1. an isolated pair of neutral P and Sr atoms, lowest electronic state found, relative to the separate atoms: scalar-relativistic LDA (remark: not checked against measurements) V(r = 0.2 Å) 10561.6 eV, V(r = 0.25 Å) 6487.7 eV, V(r = 0.3 Å) 4222.6 eV, V(r = 0.35 Å) 2902.1 eV, V(r = 0.4 Å) 2089.6 eV, V(r = 0.45 Å) 1543.2 eV
2. isolated system of one neutral sulfur atom and one neutral strontium atom, lowest electronic state found, relative to the separate atoms: scalar-relativistic ωB97M-V (remark: not checked against measurements) V(r = 0.5 Å) 1193.3 eV, V(r = 0.6 Å) 676.7 eV, V(r = 0.7 Å) 421.2 eV, V(r = 0.8 Å) 277.5 eV, V(r = 0.9 Å) 185.8 eV, V(r = 1 Å) 123.9 eV
3. isolated system of one neutral silicon atom and one neutral osmium atom, lowest electronic state found, relative to the separate atoms: scalar-relativistic ωB97M-V (remark: not checked against measurements; lacks spin-orbit coupling, which matters here) V(r = 0.9 Å) 186.7 eV, V(r = 1 Å) 115.7 eV, V(r = 1.1 Å) 71.82 eV, V(r = 1.2 Å) 44.60 eV, V(r = 1.3 Å) 27.45 eV, V(r = 1.4 Å) 15.97 eV
4. an isolated pair of neutral Co and Sn atoms, lowest electronic state found, relative to the separate atoms: scalar-relativistic Hartree-Fock (remark: not checked against measurements) V(r = 0.3 Å) 8489.8 eV, V(r = 0.35 Å) 5725.2 eV, V(r = 0.4 Å) 3994.9 eV, V(r = 0.45 Å) 2886.5 eV, V(r = 0.5 Å) 2085.5 eV, V(r = 0.6 Å) 1105.6 eV
5. isolated system of one neutral boron atom and one neutral aluminum atom, lowest electronic state found, relative to the separate atoms: scalar-relativistic MP2 (remark: not checked against measurements) V(r = 0.7 Å) 75.75 eV, V(r = 0.8 Å) 49.87 eV, V(r = 0.9 Å) 34.44 eV, V(r = 1 Å) 24.30 eV, V(r = 1.1 Å) 16.87 eV, V(r = 1.2 Å) 11.37 eV
6. isolated system of one neutral strontium atom and one neutral platinum atom, lowest electronic state found, relative to the separate atoms: scalar-relativistic r2SCAN (remark: not checked against measurements; lacks spin-orbit coupling, which matters here) V(r = 1.8 Å) 1.423 eV, V(r = 2 Å) -2.397 eV, V(r = 2.2 Å) -3.784 eV
7. isolated system of one neutral sulfur atom and one neutral argon atom, lowest electronic state found, relative to the separate atoms: scalar-relativistic Hartree-Fock (remark: not checked against measurements) V(r = 2.8 Å) 0.364 eV, V(r = 3 Å) 0.194 eV, V(r = 3.25 Å) 0.087 eV
8. an isolated pair of neutral Mg and Sb atoms, lowest electronic state found, relative to the separate atoms: scalar-relativistic MP2 (remark: not checked against measurements) V(r = 0.2 Å) 10868.0 eV, V(r = 0.25 Å) 6696.5 eV, V(r = 0.3 Å) 4448.9 eV, V(r = 0.35 Å) 3105.4 eV, V(r = 0.45 Å) 1586.8 eV, V(r = 0.5 Å) 1169.6 eV
9. isolated system of one neutral magnesium atom and one neutral potassium atom, lowest electronic state found, relative to the separate atoms: scalar-relativistic ωB97M-V (remark: not checked against measurements) V(r = 1.5 Å) 13.43 eV, V(r = 1.6 Å) 10.07 eV, V(r = 1.8 Å) 6.116 eV, V(r = 2 Å) 4.010 eV, V(r = 2.2 Å) 2.684 eV, V(r = 2.4 Å) 1.733 eV
10. an isolated pair of neutral P and Pb atoms, lowest electronic state found, relative to the separate atoms: scalar-relativistic LDA (remark: not checked against measurements) V(r = 0.3 Å) 7277.4 eV, V(r = 0.35 Å) 4916.6 eV, V(r = 0.4 Å) 3430.5 eV, V(r = 0.45 Å) 2446.4 eV, V(r = 0.5 Å) 1783.2 eV, V(r = 0.6 Å) 1010.6 eV
11. an isolated pair of neutral Xe and Hf atoms, lowest electronic state found, relative to the separate atoms: scalar-relativistic Hartree-Fock (remark: not checked against measurements) V(r = 0.4 Å) 8385.6 eV, V(r = 0.45 Å) 5781.9 eV, V(r = 0.5 Å) 4121.1 eV, V(r = 0.6 Å) 2253.9 eV, V(r = 0.7 Å) 1292.9 eV, V(r = 0.8 Å) 771.3 eV
12. isolated system of one neutral hydrogen atom and one neutral sodium atom, lowest electronic state found, relative to the separate atoms: scalar-relativistic r2SCAN (remark: not checked against measurements) V(r = 1.2 Å) 0.887 eV, V(r = 1.3 Å) -0.104 eV, V(r = 1.4 Å) -0.801 eV